Formula; Space group; Functional; Remark; E_f [eV/atom]
rhombohedral ordered In0.8Al0.2As0.4Sb0.6; R3m, #160; r2SCAN; -; -0.28
orthorhombic NbVSi2 (niobium vanadium silicide); Pmmm, #47; PET-OMat-S (machine-learned potential); -; -0.28
tetragonal Se3MoO12; P4mm, #99; PBE; -; -0.31
CrMoO6; P21/m; r2SCAN; doubtful: it includes the strain energy of another functional's geometry; -1.78
AgAsF4; Cmmm; PBEsol; -; -1.54
rhombohedral BiVAl2O6 (bismuth vanadium aluminum oxide); R3, #146; PBEsol; -; -2.29
MgZrTa2O8; P2; PBE; doubtful: it includes the strain energy of another functional's geometry; -3.02
monoclinic Mn6FeO8 (manganese iron oxide); C2/m, #12; PBE+U; -; -1.68
rhombohedral Co-Pt-Ni compound Co2PtNi2; R-3m, #166; PBE; doubtful: it includes the strain energy of another functional's geometry; 0.06
PbSi4C3Ge2; R3m; PET-OMat-S (machine-learned potential); doubtful: it includes the strain energy of another functional's geometry; 0.15
monoclinic NbW3Se6Te2; Pm, #6; PW91; doubtful: it includes the strain energy of another functional's geometry; -0.50
Sr2ZrHfO6; Amm2; PBE; -; -3.33
monoclinic ordered In0.75Ga0.25Se; Cm, #8; PBE+D3(BJ); -; -0.48
tetragonal CsLiCdF4 (cesium lithium cadmium fluoride); P4/mmm, #123; rVV10; -; -2.44
tetragonal ordered PbZr0.5Ti0.5O3; P4/mmm, #123; LAK; doubtful: it includes the strain energy of another functional's geometry; -2.71
cubic Rb2AuGaCl6 (rubidium gold gallium chloride); Fm-3m, #225; PBEsol; -; -1.28